DFT results

[r2SCAN+D4] La2GeI2 in R-3m: lattice thermal conductivity in r2SCAN with dispersion forces at 300 K in the best direction = 4.6 W/(m K), share of the heat-carrying phonons' scattering that is by four-phonon collisions at 300 K by the Boltzmann equation in r2SCAN = 10 %
[r2SCAN+D4] La2GeBr2 in P-3m1, temperature: 300: lattice thermal conductivity in r2SCAN with dispersion forces at 300 K in the best direction = 5.7 W/(m K), lattice thermal conductivity in its worst direction at 300 K by the Boltzmann equation in r2SCAN = 0.77 W/(m K), ratio of the lattice thermal conductivity in r2SCAN with dispersion forces at 300 K in the best direction to that in the worst = 7.3, mean lattice thermal conductivity with one isotope of each element at 300 K by the Boltzmann equation in r2SCAN = 4.07 W/(m K), mean width of the phonons, as a share of their frequency, in r2SCAN with dispersion forces at 300 K = 1.2 %, share of the lattice thermal conductivity that is tunnelling between modes at 300 K by the Boltzmann equation in r2SCAN = 2 %